{"compound": "calcium magnesium rubidium iodide (CaMgRb2I6)", "space_group": "No. 6", "method": "r²SCAN+rVV10", "mean distance from the Rb site to its first shell of neighbours [Å]": 3.741}
{"compound": "L12 CrPd3", "space_group": "Pm-3m", "method": "SevenNet-0 (machine-learned potential)", "remark": "not the ground state", "lowest optical phonon at the zone centre (negative if imaginary) [cm⁻¹]": 97.35}